Computed values

[HISS] Ti₆PtTe₂(101̄0) surface (No. 189), film thickness 6.2 Å (remark: doubtful: it includes the strain energy of another functional's geometry): surface formation energy = 1.44 J/m^2
[PET-MAD-S 1.6 (machine-learned potential)] Mg₂Pd₃Sb(112̄0) surface (No. 164), film thickness 6.8 Å: surface formation energy = 0.91 J/m^2